Computed values

GGA-PBE predicts that a 2D sheet of HfVSe2Te2 (-2% uniaxial strain along the shortest lattice vector) has a lattice parameter a of 3.623 Å, a b of 6.424 Å, an average distance from each atom to its closest neighbor of 2.634 Å, a thickness between the outermost atoms of 3.440 Å, a shortest bond length from Hf to its first coordination sphere of 2.611 Å and a longest Hf bond length in the first coordination shell of 2.910 Å.
PET-OMat-S (machine-learned potential) gives Ti3NbCo8 in #115 (uniaxial [110] strain of +2%) a strain energy per atom of 3.157 meV per atom and a stress along the uniaxial loading direction (positive for tension) of 4.054 GPa.
GGA-PBE predicts that InAlO3 in #8 has a volume of 11.8 Å³/atom.
PET-OMAD-S (machine-learned potential) gives V3Al in #223 (remark: doubtful: the cell is unstable against strain in DFT) a polycrystalline longitudinal sound velocity of 5.778 km/s, a transverse sound velocity v_t of the polycrystalline aggregate of 2.219 km/s and a Debye temperature Θ_D from the average sound velocity of 315.3 K.
GGA-PBEsol gives B20 NiSi in P213 (+2.4% biaxial strain in the (001) plane) a volumetric mass density of 6.371 g/cm^3, an average distance from each atom to its closest neighbor of 2.329 Å, a shortest bond length from Ni to its first coordination sphere of 2.329 Å, a longest Ni bond length in the first coordination shell of 2.485 Å and a lattice strain Δd/d_0 of the (001) planes of -3.308 %. Experiment gives unstrained NiSi (B31 (MnP type), Pnma) a density of 5.86 g/cm³.
MACE-MPA-0 (machine-learned potential) gives α-Mg (under an applied pressure of 2 GPa) a lowest zone-centre optic mode frequency (negative when imaginary) of 127.2 1/cm.
r²SCAN gives Rb4Mn3CuF12 in #38 a magnetic moment per atom of 0.20 μB/atom.
GGA-PBEsol gives rutile-type IrO2 (uniaxial [001] strain of -2%) a density of states within about 0.2 eV of the Fermi energy of 0.470 states/eV per atom, a strain energy per atom of 6.642 meV per atom and a stress along the uniaxial loading direction (positive for tension) of -9.886 GPa.